Computed values

Calculations on Cu2HgSnS4 (I-42m) (at 4 GPa) with HSE06 yield a strong-absorption onset (α = 10 μm⁻¹) of 1.955 eV, an optical reflectivity at a wavelength of 589 nm of 27.95 %, a refractive index at a wavelength of 589 nm of 3.141, a k (589 nm) of 0.539, a refractive index at a wavelength of 193 nm of 2.329 and a k (193 nm) of 1.685.
Calculations on Sn2PbSrO6 (I-42m) (+3% biaxial strain in the (100) plane, other dimensions held) with r²SCAN yield a strong-absorption onset (α = 10 μm⁻¹) of 3.606 eV, an optical reflectivity at a wavelength of 589 nm of 16.32 %, a refractive index at a wavelength of 589 nm of 2.356, a k (589 nm) of 0.003, a refractive index at a wavelength of 193 nm of 2.164 and a k (193 nm) of 1.219.
With DD-r2SCANH, we obtain for W2Ca6N6O (R-3) (at 9 GPa) a strong-absorption onset (α = 10 μm⁻¹) of 2.740 eV, an optical reflectivity at a wavelength of 589 nm of 20.74 %, a refractive index at a wavelength of 589 nm of 2.672, a k (589 nm) of 0.000, a refractive index at a wavelength of 193 nm of 2.447 and a k (193 nm) of 1.224.
With r²SCAN, we obtain for GaScRbF7 (Immm) a strong-absorption onset (α = 10 μm⁻¹) of 7.375 eV, an optical reflectivity at a wavelength of 589 nm of 4.349 %, a refractive index at a wavelength of 589 nm of 1.527, a k (589 nm) of 0.000, a refractive index at a wavelength of 193 nm of 1.753 and a k (193 nm) of 0.004.
With LDA, we obtain for Sr2OTe (P4/nmm) a strong-absorption onset (α = 10 μm⁻¹) of 2.888 eV, an optical reflectivity at a wavelength of 589 nm of 22.29 %, a refractive index at a wavelength of 589 nm of 2.787, a k (589 nm) of 0.054, a refractive index at a wavelength of 193 nm of 1.739 and a k (193 nm) of 1.807.
With HSE06, we obtain for Al5InP2As4 (P3m1) (-1.5% biaxial strain in the (0001) plane, other dimensions held) a strong-absorption onset (α = 10 μm⁻¹) of 3.487 eV, an optical reflectivity at a wavelength of 589 nm of 25.00 %, a refractive index at a wavelength of 589 nm of 3.000, a k (589 nm) of 0.002, a refractive index at a wavelength of 193 nm of 2.017 and a k (193 nm) of 2.850.
With mBJ, we obtain for Ca2OsBiO6 (R-3) a strong-absorption onset (α = 10 μm⁻¹) of 2.492 eV, an optical reflectivity at a wavelength of 589 nm of 20.84 %, a refractive index at a wavelength of 589 nm of 2.673, a k (589 nm) of 0.123, a refractive index at a wavelength of 193 nm of 1.901 and a k (193 nm) of 1.206.
With mBEEF, we obtain for MgTe (Fm-3m) (+1% uniaxial strain along [001], other dimensions held) a strong-absorption onset (α = 10 μm⁻¹) of 2.946 eV, an optical reflectivity at a wavelength of 589 nm of 26.02 %, a refractive index at a wavelength of 589 nm of 3.083, a k (589 nm) of 0.000, a refractive index at a wavelength of 193 nm of 1.711 and a k (193 nm) of 2.760.
With r2SCAN+rVV10, we obtain for Ga4PAsSb2 (Amm2) a strong-absorption onset (α = 10 μm⁻¹) of 1.733 eV, an optical reflectivity at a wavelength of 589 nm of 39.08 %, a refractive index at a wavelength of 589 nm of 4.129, a k (589 nm) of 0.897, a refractive index at a wavelength of 193 nm of 1.108 and a k (193 nm) of 2.542.
Calculations on HgBrI (Cmc21) (at 4 GPa) with HSE06+D3 yield a strong-absorption onset (α = 10 μm⁻¹) of 3.031 eV, an optical reflectivity at a wavelength of 589 nm of 20.56 %, a refractive index at a wavelength of 589 nm of 2.659, a k (589 nm) of 0.002, a refractive index at a wavelength of 193 nm of 2.485 and a k (193 nm) of 1.411.
Calculations on Al2SeSCl2 (Pm) (+2.4% uniaxial strain along [010], other dimensions held) with TASK yield a strong-absorption onset (α = 10 μm⁻¹) of 6.097 eV, an optical reflectivity at a wavelength of 589 nm of 8.755 %, a refractive index at a wavelength of 589 nm of 1.841, a k (589 nm) of 0.000, a refractive index at a wavelength of 193 nm of 2.541 and a k (193 nm) of 0.217.
With HSE06, we obtain for Ti3SnPb2O9 (Cmmm) a strong-absorption onset (α = 10 μm⁻¹) of 3.739 eV, an optical reflectivity at a wavelength of 589 nm of 22.33 %, a refractive index at a wavelength of 589 nm of 2.792, a k (589 nm) of 0.000, a refractive index at a wavelength of 193 nm of 2.511 and a k (193 nm) of 1.810.
Calculations on SrBi2O6 (P-31m) (+3% uniaxial strain along [11-20]) with evGW0@PBEsol yield a strong-absorption onset (α = 10 μm⁻¹) of 3.514 eV, an optical reflectivity at a wavelength of 589 nm of 12.39 %, a refractive index at a wavelength of 589 nm of 2.086, a k (589 nm) of 0.000, a refractive index at a wavelength of 193 nm of 2.023 and a k (193 nm) of 0.595.
Calculations on GaY3O6 (Cmc21) (at 10 GPa) with PBEsol yield a strong-absorption onset (α = 10 μm⁻¹) of 4.831 eV, an optical reflectivity at a wavelength of 589 nm of 13.14 %, a refractive index at a wavelength of 589 nm of 2.137, a k (589 nm) of 0.000, a refractive index at a wavelength of 193 nm of 2.600 and a k (193 nm) of 0.644.
Calculations on Ga2Ca2O5 (Ima2) (+2.4% uniaxial strain along [010], other dimensions held) with PBEsol yield a strong-absorption onset (α = 10 μm⁻¹) of 4.181 eV, an optical reflectivity at a wavelength of 589 nm of 12.58 %, a refractive index at a wavelength of 589 nm of 2.099, a k (589 nm) of 0.000, a refractive index at a wavelength of 193 nm of 2.389 and a k (193 nm) of 0.821.
Calculations on Ag3P11 (Cm) (-2% biaxial strain in the (100) plane) with PBEsol yield a strong-absorption onset (α = 10 μm⁻¹) of 1.580 eV, an optical reflectivity at a wavelength of 589 nm of 43.62 %, a refractive index at a wavelength of 589 nm of 4.511, a k (589 nm) of 1.279, a refractive index at a wavelength of 193 nm of 1.622 and a k (193 nm) of 2.330.
Calculations on Al2S3 (Pna21) with r²SCAN yield a strong-absorption onset (α = 10 μm⁻¹) of 3.730 eV, an optical reflectivity at a wavelength of 589 nm of 20.43 %, a refractive index at a wavelength of 589 nm of 2.649, a k (589 nm) of 0.000, a refractive index at a wavelength of 193 nm of 3.123 and a k (193 nm) of 1.952.
With PBEsol, we obtain for NaSO4 (P-1) a strong-absorption onset (α = 10 μm⁻¹) of 5.317 eV, an optical reflectivity at a wavelength of 589 nm of 6.243 %, a refractive index at a wavelength of 589 nm of 1.666, a k (589 nm) of 0.000, a refractive index at a wavelength of 193 nm of 1.787 and a k (193 nm) of 0.150.
Calculations on GaNaTe2 (P-4m2) with PBEsol yield a strong-absorption onset (α = 10 μm⁻¹) of 2.285 eV, an optical reflectivity at a wavelength of 589 nm of 27.67 %, a refractive index at a wavelength of 589 nm of 3.198, a k (589 nm) of 0.253, a refractive index at a wavelength of 193 nm of 1.428 and a k (193 nm) of 2.139.
With r²SCAN, we obtain for PbSnSr8O12 (R-3) (+2% uniaxial strain along [11-20], other dimensions held) a strong-absorption onset (α = 10 μm⁻¹) of 3.478 eV, an optical reflectivity at a wavelength of 589 nm of 11.75 %, a refractive index at a wavelength of 589 nm of 2.043, a k (589 nm) of 0.000, a refractive index at a wavelength of 193 nm of 1.967 and a k (193 nm) of 0.888.
With PBEsol, we obtain for Bi2Ca2Sr2Se (I4/mmm) (at 4 GPa) a strong-absorption onset (α = 10 μm⁻¹) of 1.232 eV, an optical reflectivity at a wavelength of 589 nm of 42.53 %, a refractive index at a wavelength of 589 nm of 3.915, a k (589 nm) of 1.758, a refractive index at a wavelength of 193 nm of 0.966 and a k (193 nm) of 1.522.
Calculations on RuBaO4 (I41/amd) (on the lattice of CaRuO4) with HSE06 yield a strong-absorption onset (α = 10 μm⁻¹) of 4.619 eV, an optical reflectivity at a wavelength of 589 nm of 13.91 %, a refractive index at a wavelength of 589 nm of 2.190, a k (589 nm) of 0.000, a refractive index at a wavelength of 193 nm of 2.575 and a k (193 nm) of 0.656.
With PBEsol, we obtain for BiMoN3 (Ama2) a strong-absorption onset (α = 10 μm⁻¹) of 1.296 eV, an optical reflectivity at a wavelength of 589 nm of 41.78 %, a k (589 nm) of 1.370, a refractive index at a wavelength of 193 nm of 1.817 and a k (193 nm) of 2.150.
Calculations on kesterite-type Cu2ZnGeSe4 with N12-SX yield a strong-absorption onset (α = 10 μm⁻¹) of 1.975 eV, an optical reflectivity at a wavelength of 589 nm of 36.14 %, a refractive index at a wavelength of 589 nm of 3.851, a k (589 nm) of 0.766, a refractive index at a wavelength of 193 nm of 2.571 and a k (193 nm) of 1.350.